First-principles data

## amorphous In-Ga oxide (In:Ga = 1:2), Ga atom (bonded to 5 O at 1.90 to 2.18 Å) (the higher in coupling of 2 such), defect-free, quenched sample 4
LAK on r2SCAN geometries results
remark: such values missed their lab check; a learned potential made the glass
⁷¹Ga NMR quadrupolar coupling parameter C_Q: -11.0 MHz

## amorphous Ga2O3, Ga atom (bonded to 4 O; to 5 O without the defect; 2.29 Å from the defect) at an O vacancy (charge +2; the missing O was bonded to 4 Ga; nearest metals Ga at 2.1 Å, Ga at 2.2 Å, Ga at 2.3 Å, Ga at 2.5 Å and Ga at 3.4 Å)
HSE06 on r2SCAN geometries results
remark: such values missed their lab check; a learned potential made the glass
⁷¹Ga NMR quadrupolar coupling parameter C_Q: -23.8 MHz

## indium gallium oxide (amorphous, 1 In per 1 Ga), Ga atom (bonded to 4 O at 1.84 to 1.89 Å), non-defective cell, melt-quench realization 5
LAK on r2SCAN geometries results
remark: such values missed their lab check; a learned potential made the glass
⁷¹Ga NMR quadrupolar coupling parameter C_Q: 9.1 MHz

## amorphous Ga-Zn oxide (Ga:Zn = 2:1), Ga atom (bonded to 4 O at 1.82 to 1.88 Å) (the lower in coupling of 2 such), defect-free, quenched sample 6
LAK on r2SCAN geometries results
remark: such values missed their lab check; a learned potential made the glass
⁷¹Ga NMR quadrupolar coupling parameter C_Q: -6.9 MHz

## indium gallium oxide (amorphous, 1 In per 5 Ga), Ga atom (bonded to 4 O at 1.81 to 1.92 Å), non-defective cell, melt-quench realization 3
r2SCAN with semicore states results
remark: such values missed their lab check; a learned potential made the glass
⁷¹Ga NMR quadrupolar coupling parameter C_Q: -20.0 MHz

## gallium zinc oxide (amorphous, 5 Ga per 1 Zn), Ga atom (bonded to 4 O; to 5 O without the defect; 2.42 Å from the defect) at an O vacancy (charge +2; the missing O was bonded to 3 Ga; nearest metals Ga at 1.8 Å, Ga at 2.4 Å, Ga at 2.6 Å, Ga at 2.9 Å and Ga at 3.3 Å)
HSE06 on r2SCAN geometries results
remark: such values missed their lab check; a learned potential made the glass; includes a lasting rearrangement of the glass
⁷¹Ga NMR quadrupolar coupling parameter C_Q: -24.2 MHz